First-principles data

A nanosheet of LaYGeI2 (biaxially strained in plane by +0.75%) was studied in r2SCAN (remark: doubtful), where its conduction band minimum below the vacuum level equals 4.42 eV. WMo3S8 [Imm2] (+1.5% uniaxial strain along [100]) was studied in PBE+D3(BJ), where its volume per atom equals 17.5 Å³ per atom.